First-principles data

compound, space group, expt., method, result
La2PbSe, P4/mmm, -, r2SCAN+rVV10, crystal density 7.22 g/cm³; signed distance to the hull of all other phases (positive above) 14 meV/atom; cohesive energy per atom 5.09 eV atom⁻¹; DOS at EF 0.21 per eV per atom
CaLa2Si2S2, "R-3m, #166", -, DFT (r2SCAN), crystal density 4.45 g/cm³; signed distance to the hull of all other phases (positive above) -8 meV/atom; cohesive energy per atom 5.32 eV atom⁻¹; DOS at EF 0.23 per eV per atom
Li2BaMo2O8, "C2/c, #15", -, DFT (r2SCAN), crystal density 3.65 g/cm³; signed distance to the hull of all other phases (positive above) 37 meV/atom; cohesive energy per atom 5.50 eV atom⁻¹
InGa3, Pm-3m, -, rev-vdW-DF2, crystal density 6.41 g/cm³; signed distance to the hull of all other phases (positive above) 39 meV/atom; DOS at EF 0.42 per eV per atom
Ti10O13N3, "Cmcm, #63", -, DFT (r2SCAN), crystal density 4.18 g/cm³; signed distance to the hull of all other phases (positive above) 48 meV/atom; cohesive energy per atom 6.71 eV atom⁻¹; DOS at EF 0.24 per eV per atom
Zr4Mo, "I4/m, #87", -, DFT (PBEsol), crystal density 7.44 g/cm³; signed distance to the hull of all other phases (positive above) 11 meV/atom; DOS at EF 1.27 per eV per atom
Li6NiV2O6F3, "P-31m, #162", -, r2SCAN+U, crystal density 3.82 g/cm³; signed distance to the hull of all other phases (positive above) 36 meV/atom
ErHPo, "P-6m2, #187", -, DFT (r2SCAN), crystal density 10.38 g/cm³; signed distance to the hull of all other phases (positive above) -8 meV/atom
3C-carborundum, -, "density = 3.2 g/cm³ (3C, 300 K), cohesive energy = 300 kcal/mol (β)", DFT (r2SCAN), crystal density 3.22 g/cm³; signed distance to the hull of all other phases (positive above) -294 meV/atom; cohesive energy per atom 6.44 eV atom⁻¹
CaCu2O4, "Pbcm, #57", -, r2SCAN+U, crystal density 4.82 g/cm³; signed distance to the hull of all other phases (positive above) 22 meV/atom
Mg4HgCd4S9, "P3m1, #156", -, DFT (r2SCAN), crystal density 3.94 g/cm³; signed distance to the hull of all other phases (positive above) 25 meV/atom; cohesive energy per atom 3.23 eV atom⁻¹
Ti3BeB4C, "Amm2, #38", -, DFT (r2SCAN), crystal density 4.46 g/cm³; signed distance to the hull of all other phases (positive above) 90 meV/atom; cohesive energy per atom 6.45 eV atom⁻¹; DOS at EF 0.12 per eV per atom
GaAl4P5, "R3m, #160", -, r2SCAN+rVV10, crystal density 2.71 g/cm³; signed distance to the hull of all other phases (positive above) 5 meV/atom; cohesive energy per atom 4.25 eV atom⁻¹
GaI, Cmcm, -, r2SCAN+rVV10, crystal density 5.15 g/cm³; signed distance to the hull of all other phases (positive above) 78 meV/atom; cohesive energy per atom 2.52 eV atom⁻¹
2H-WSe2, P63/mmc, "density = 9.2 g/cm³ (hexagonal, 298 K)", optB86b-vdW, crystal density 9.01 g/cm³; signed distance to the hull of all other phases (positive above) 8 meV/atom
Sr2RuPbC24H24Cl8, "P-1, #2", -, r2SCAN+rVV10, crystal density 2.61 g/cm³; signed distance to the hull of all other phases (positive above) 78 meV/atom; cohesive energy per atom 4.88 eV atom⁻¹